Compound & Space group & Case & Theory & Result \\
\hline
Eu$_{2}$InZn$_{5}$ & Cmcm & - & PBE+U & largest single-site spin moment (m$_{max}$) 6.760 μB \\
CuGe2 & I4/mcm & started as Fmmm & GGA-PBEsol & formation enthalpy 0.10 eV per atom \\